Computed values

At the r2SCAN+rVV10 level, the reaction OH* + toluidine → C7H8N* + H2O (toluidine = p-toluidine) on methylated amorphous SiO$_{2}$ with 2.8 × 10¹⁴ Si-CH$_{3}$/cm² and 1.4 × 10¹⁴ OH/cm² (SiOCH model) (1.45 nm² supercell) (remark: one patch of a glass that a learned potential made; the slab may have a lower form) shows a Si-N distance of the bond formed in the reaction, in the product geometry of 1.70 Å.
According to r2SCAN+rVV10, the reaction N-H* + N-SiHCl2* → (N)2SiHCl* + HCl (later ligand exchange; following N-H* + SiHCl3 → N-SiHCl2* + HCl; the grafted Si is bonded to one NH of the surface) on β-Si3N4(0001) with 6.0 NH2 and 6.0 NH per nm² (1.50 nm² cell) has a Si–N distance for the bond formed in the reaction, in the product of 1.80 Å.